Computed values

Q: What does LDA give for neutral O at an interstitial site in tetragonal Mg4RhNi (space group I422) (24-atom simulation cell)?
A: The DOS within ~0.4 eV of EF is 0.426 states/eV per atom.

Q: What does HSE06 give for the (11-20) facet of WC-type RuB (film thickness 9.9 Å) (remark: doubtful: it includes the strain energy of another functional's geometry)?
A: The γ_surf is 3.17 J/m².

Task: estimate the rVV10 result for rhombohedral Sn2HfSiO6 (space group R3).
Answer: lowest zone-center optical phonon frequency (negative if imaginary) 109.2 cm⁻¹

Task: estimate the HSE12s result for the (010) facet of monoclinic La3PSe2 (space group C2/m) (film thickness 19.1 Å).
Answer: calculated bandgap 0.00 eV

Task: estimate the DD-RSH-CAM result for orthorhombic ordered MgGa2Sn0.5Ge0.5N4 (space group Amm2).
Answer: energy at which optical absorption first reaches 10 per micrometre 4.046 eV, reflectivity R(λ = 589 nm) 15.53 %, refractive index at a wavelength of 589 nm 2.301, k (589 nm) 0.000, refractive index at a wavelength of 193 nm 2.700 and k (193 nm) 0.611

Q: What does EAM (force field) give for tetragonal Ta2Ti5WMo4 (space group I4/mmm)?
A: The average volume per atom is 16.7 A^3/atom.

Q: What does r2SCAN+rVV10 give for the (010) facet of orthorhombic TiMo (space group Pmmn) (film thickness 7.9 Å)?
A: The calculated bandgap is 0.00 eV.

Task: estimate the r²SCAN result for an Al-on-In substitution (site 4 of 4) in monoclinic ordered Sc0.2In0.8N (space group Cm) (on 1 of 12 sublattice sites).
Answer: length of lattice vector a 11.55 Å, cell parameter along the b axis 3.491 Å, c-axis lattice parameter 8.528 Å, avg. dopant–NN distance (4 neighbors) 1.923 Å and change in cell volume per atom -2.668 %

Q: What does r²SCAN give for Pt substituting for Nb in 1T-NbS2 (space group P-3m1) (1 in 9) (remark: doubtful: it includes the strain energy of another functional's geometry)?
A: The energy of substitution is 2.89 eV.

Q: What does SevenNet-l3i5 (machine-learned potential) give for monoclinic ordered Hg0.4Zn0.6Te (space group Cm)?
A: The average volume per atom is 32.3 A^3/atom.

Q: What does MACE-MPA-0 (machine-learned potential) give for orthorhombic ordered Pb4SnSe1.5S1.5Te2 (space group Amm2) (remark: doubtful: the cell and its end members may not have kept one structure)?
A: The Pb4SnSe3Te2–Pb4SnS3Te2 mixing energy (I4mm endmembers as reference) is 1.279 meV per atom.

Task: estimate the r²SCAN result for a Pt-on-Ru substitution (next to 5 Ni, 3 Ru and 6 Si) in trigonal RuNiSi (space group P3m1) (8.33% Pt doping).
Answer: DOS within ~0.4 eV of EF 0.560 states/eV per atom